First-principles data

formula  symmetry  method  result
Li₄RuTcO₆  C2  r2SCAN  rms displacement of Tc along the a axis at 298 K 0.058 Å; u_rms(Tc) along b at 298 K 0.056 Å; 298 K rms displacement ⟨u_c²⟩^(1/2) of technetium atoms 0.062 Å; rms displacement of O along the a axis at 298 K 0.077 Å; u_rms(O) along b at 298 K 0.070 Å; 298 K rms displacement ⟨u_c²⟩^(1/2) of oxygen atoms 0.078 Å
Sr₂Si₂O₅(OH)₂·H₂O  Fdd2  r2SCAN  rms displacement of Si along the a axis at 298 K 0.077 Å; u_rms(Si) along b at 298 K 0.077 Å; 298 K rms displacement ⟨u_c²⟩^(1/2) of silicon atoms 0.079 Å; rms displacement of O along the a axis at 298 K 0.110 Å; u_rms(O) along b at 298 K 0.104 Å; 298 K rms displacement ⟨u_c²⟩^(1/2) of oxygen atoms 0.098 Å
NaHoP₂O₇  P2₁/c  r2SCAN  rms displacement of Na along the a axis at 298 K 0.136 Å; u_rms(Na) along b at 298 K 0.118 Å; 298 K rms displacement ⟨u_c²⟩^(1/2) of sodium atoms 0.137 Å; rms displacement of Ho along the a axis at 298 K 0.081 Å; u_rms(Ho) along b at 298 K 0.086 Å; 298 K rms displacement ⟨u_c²⟩^(1/2) of holmium atoms 0.079 Å
Sr₂Pd₂In  C2/c  r2SCAN  rms displacement of In along the a axis at 298 K 0.103 Å; u_rms(In) along b at 298 K 0.105 Å; 298 K rms displacement ⟨u_c²⟩^(1/2) of indium atoms 0.098 Å
NaHoS₂  R-3m  r2SCAN  298 K rms displacement ⟨u_c²⟩^(1/2) of sodium atoms 0.120 Å; u_rms of Na perpendicular to c at 298 K 0.133 Å; 298 K rms displacement ⟨u_c²⟩^(1/2) of holmium atoms 0.096 Å; u_rms of Ho perpendicular to c at 298 K 0.078 Å; 298 K rms displacement ⟨u_c²⟩^(1/2) of sulfur atoms 0.091 Å; u_rms of S perpendicular to c at 298 K 0.086 Å
calcium tellurate  Pbcn  r2SCAN  rms displacement of Ca along the a axis at 298 K 0.083 Å; u_rms(Ca) along b at 298 K 0.079 Å; 298 K rms displacement ⟨u_c²⟩^(1/2) of calcium atoms 0.099 Å; rms displacement of Te along the a axis at 298 K 0.075 Å; u_rms(Te) along b at 298 K 0.066 Å; 298 K rms displacement ⟨u_c²⟩^(1/2) of tellurium atoms 0.059 Å
In₆Se₃S₂  R-3m  r2SCAN+rVV10  298 K rms displacement ⟨u_c²⟩^(1/2) of indium atoms 0.147 Å; u_rms of In perpendicular to c at 298 K 0.131 Å; 298 K rms displacement ⟨u_c²⟩^(1/2) of selenium atoms 0.115 Å; u_rms of Se perpendicular to c at 298 K 0.105 Å; 298 K rms displacement ⟨u_c²⟩^(1/2) of sulfur atoms 0.149 Å; u_rms of S perpendicular to c at 298 K 0.115 Å
BiGaAl2S6  C2/c  r2SCAN+rVV10  rms displacement of Al along the a axis at 298 K 0.163 Å; u_rms(Al) along b at 298 K 0.113 Å; 298 K rms displacement ⟨u_c²⟩^(1/2) of aluminum atoms 0.110 Å; rms displacement of S along the a axis at 298 K 0.153 Å; u_rms(S) along b at 298 K 0.133 Å; 298 K rms displacement ⟨u_c²⟩^(1/2) of sulfur atoms 0.137 Å
La₃BeAlS₇  P6₃  r2SCAN  298 K rms displacement ⟨u_c²⟩^(1/2) of lanthanum atoms 0.107 Å; u_rms of La perpendicular to c at 298 K 0.089 Å; 298 K rms displacement ⟨u_c²⟩^(1/2) of beryllium atoms 0.093 Å; u_rms of Be perpendicular to c at 298 K 0.106 Å; 298 K rms displacement ⟨u_c²⟩^(1/2) of aluminum atoms 0.085 Å; u_rms of Al perpendicular to c at 298 K 0.091 Å
Pt₂SeS₃  C2/m  r2SCAN+rVV10  rms displacement of Pt along the a axis at 298 K 0.083 Å; u_rms(Pt) along b at 298 K 0.060 Å; 298 K rms displacement ⟨u_c²⟩^(1/2) of platinum atoms 0.063 Å; rms displacement of Se along the a axis at 298 K 0.090 Å; u_rms(Se) along b at 298 K 0.076 Å; 298 K rms displacement ⟨u_c²⟩^(1/2) of selenium atoms 0.080 Å
MgV₂O₄  Cm  r2SCAN+U  rms displacement of O along the a axis at 298 K 0.074 Å; u_rms(O) along b at 298 K 0.073 Å; 298 K rms displacement ⟨u_c²⟩^(1/2) of oxygen atoms 0.071 Å
Mg3Mn2O8  Cmce  r2SCAN+U  rms displacement of Mg along the a axis at 298 K 0.072 Å; u_rms(Mg) along b at 298 K 0.084 Å; 298 K rms displacement ⟨u_c²⟩^(1/2) of magnesium atoms 0.077 Å; rms displacement of Mn along the a axis at 298 K 0.066 Å; u_rms(Mn) along b at 298 K 0.060 Å; 298 K rms displacement ⟨u_c²⟩^(1/2) of manganese atoms 0.063 Å